Calculated properties

BiN2F5 (Immm), +3.6% shear strain between [010] and [100]; r2SCAN+D3(BJ); min. optical phonon freq. at Γ (imag. as negative): 45.64 cm-1
cubic cesium cadmium chloride (No. 221); DFT-LDA; min. optical phonon freq. at Γ (imag. as negative): 48.69 cm-1
rhombohedral Ga$_2$Al$_5$P$_4$Sb$_3$ (No. 160), +4.5% biaxial strain in the (11-20) plane; SevenNet-l3i5 (machine-learned potential); min. optical phonon freq. at Γ (imag. as negative): 33.12 cm-1
orthorhombic B$_2$PAs (No. 26), +1.2% biaxial strain in the (001) plane; HSE; min. optical phonon freq. at Γ (imag. as negative): 146.2 cm-1